In2Si2O7 in C2/m, N on O's site, site 8j at 0.23 0.16 0.22 | r2SCAN with HSE06 band edges (remark: further charges may be stable) | unpaired electrons (charge +3) 0.00 | unpaired electrons (charge +2) 1 | unpaired electrons (charge 0) 1 | unpaired electrons (charge -1) 0.00
Cs$_2$NaErCl$_6$ in Fm$\bar{3}$m, substitutional Ba impurity at the Cs site | r2SCAN+rVV10 with HSE06 band edges (remark: further charges may be stable) | unpaired electrons (charge +1) 0.00 | unpaired electrons (charge 0) 1
BeAl$_2$SiN$_4$ in I$\bar{4}$2m, Al monovacancy | r2SCAN with HSE06 band edges | unpaired electrons (charge -2) 1 | unpaired electrons (charge -3) 0.00
As$_2$Se$_3$ in C2/m, substitutional Cr impurity at the As site, crystallographic site 4i, (x, y, z) = (0.3, 0, 0.86) | r2SCAN+rVV10 with HSE06 band edges | unpaired electrons (charge 0) 3